When the Si vacancy in the terminating Si layer of C49 HfSi$_{2}$(021) (ideal bulk-truncated surface) is calculated with PBEsol (remark: the same calculation in r2SCAN missed its lab check on pure metals' adatoms; another, rearranged cut of this plane is lower; this ideal face wouldn't be stable in equilibrium), the migration energy E$_{m}$ for motion along [100] is 1.09 eV, the ΔE$_{f}$ + ΔE$_{m}$ for diffusive transport along [100], stoichiometric crystal at 300 °C is 1.67 eV, the migration energy in the [100] direction referenced to the lowest metastable state on the path is 0.89 eV, the migration energy E$_{m}$ for motion across [100] is 1.81 eV and the diffusion activation energy normal to [100], including the defect formation energy, for the stoichiometric crystal at 300 °C is 2.39 eV.
We ran HSE06 ΔSCF on r2SCAN+rVV10 geometries on an F atom (bonded to Mo; F-Mo 1.82 Å; one of 4 alike) of intact adsorbed MoF6 on amorphous Al$_{2}$O$_{3}$ surface at a coverage of 7.2 F atoms per nm² (adsorbate coverage of 0.90 per nm²) (remark: its lab check passed, but had no case like this; one small patch, and a learned potential made the glass; the surface is metastable, as it has a lower form; at best metastable, as a reacted form is lower; less sure, as electrons probably drifted into a level that the hole pulls down) and found that its BE(F 1s) relative to E$_{vac}$ of the surface prior to adsorption (single-line experimental calibration) is 693.20 eV.
We ran rev-vdW-DF2 on Al(CH$_{3}$)Br$_{2}$* on γ-TiAl(110) with Al termination (remark: this method missed its lab check on binding energies; some starts fell apart, so it may be short-lived) and found that its ΔG$_{ads}$ (harmonic approximation, 200 °C, 10 Pa) is -0.46 eV, its ΔG$_{ads}$ (harmonic approximation, 300 °C, 10 Pa) is -0.19 eV and its ΔG$_{ads}$ (harmonic approximation, 400 °C, 10 Pa) is 0.07 eV.
We ran r2SCAN+rVV10//rev-vdW-DF2 on the reaction cyclo[CCHCHCHCHCH]* → cyclo[CCCHCHCHCH]* + H* on Si-terminated TiSi(210) (axes b < c < a) (remark: the same calculation in rev-vdW-DF2 missed its lab check) and found that its barrier height from the adsorbed reactant to the transition state is 1.06 eV.
When an oxygen interstitial (O$_\text{i}$) in hawleyite (CdS) is calculated with HSE06, the r$_{min}$(O–S), charge state q = +1 is 1.56 Å and the r$_{min}$(O–S), charge state q = 0 is 1.62 Å.
We ran r2SCAN on an O atom (bonded to 2 Ga and 1 Zn; 3.11 Å from the defect) at an O vacancy holding two H (charge +2; as one H on metal and a hydroxyl; the missing O was bonded to 2 In and 1 Zn; nearest metals In at 2.0 Å, Zn at 2.5 Å, Zn at 2.8 Å, Zn at 3.7 Å and Ga at 4.0 Å) in low-density a-InGaZnO$_{4}$ (ρ = 4.75 g/cm³) (remark: such values missed their lab check; a learned potential made the glass; includes a lasting rearrangement of the glass) and found that its C_Q (e²qQ/h) of ¹⁷O is -4.45 MHz and its η$_{Q}$ is 0.87.
When a freestanding 1.26-nm-diameter nanowire oriented along the [110] direction of Pt in Fm$\bar{3}$m (23-atom repeat unit, axial transport at 300 K) is calculated with RPBE on rescaled PBEsol geometries (remark: not checked against measurements), the ballistic conductance at -0.2 eV relative to the Fermi level is 19.7 G₀, the ballistic conductance at -0.1 eV relative to the Fermi level is 23.0 G₀, the ballistic conductance at +0.1 eV relative to the Fermi level is 20.9 G₀ and the ballistic conductance at +0.2 eV relative to the Fermi level is 20.5 G₀.
We ran r2SCAN-D4//ωB97X-D3(BJ) on the gas-phase dissociative electron attachment e⁻ + BH2(NH2) → BH2⁻ + NH2 (remark: not checked against measurements; a ground state's spin is unsure) and found that its thermodynamic threshold energy at 0 K is 5.29 eV.
We ran optB88-vdW//r2SCAN+rVV10 on an inhibitor layer of benzenethiol (bound by PhSH → C6H5S* + ½ H2) on bare Cu(111) (1.48 nm² cell) (remark: r2SCAN+rVV10 missed its lab check on layers' densities and losses) and found that its incremental reaction energy per molecule from 4 to 4.7 molecules per nm² is -1.05 eV.
When an isolated system of one neutral calcium atom and one neutral antimony atom (most stable electronic state found) is calculated with scalar-relativistic r2SCAN, the highest occupied molecular orbital energy at a separation of 0.6 Å is -3.71 eV, the highest occupied molecular orbital energy at a separation of 0.7 Å is -3.13 eV, the highest occupied molecular orbital energy at a separation of 0.8 Å is -3.52 eV, the highest occupied molecular orbital energy at a separation of 0.9 Å is -3.77 eV, the highest occupied molecular orbital energy at a separation of 1 Å is -4.43 eV and the highest occupied molecular orbital energy at a separation of 1.1 Å is -4.06 eV.
When one adsorbed W atom on an Au(111) substrate is calculated with RPBE (remark: the same calculation in r2SCAN+rVV10 missed its lab check on metal adatoms; the adatom is metastable, as it's lower once it enters or rearranges the surface), the adatom adsorption energy, E$_{ads}$ = E(slab+atom) − E(slab) − E(atom) is -2.615 eV.
We ran r2SCAN+rVV10 on antipolar orthorhombic (Pbca) Hf0.5Zr0.5O2 with Te on 12.5% of the cation sites (stress-free, one quasi-random Hf14Zr14Te4O64 cell) and found that its effective coordination number around Te is 4.7, its average bond length l$_{av}$ of Te is 2.086 Å, its effective coordination number around Hf is 6.9, its average bond length l$_{av}$ of Hf is 2.140 Å, its effective coordination number around Zr is 6.8 and its average bond length l$_{av}$ of Zr is 2.153 Å.